| Formula | Symmetry | Case | Functional | ΔE_sub [eV] |
|---|---|---|---|---|
| CdZnSnO4 | Pmma | Ga(Sn) center, 1 in 4 | DFT-PBE | 1.39 |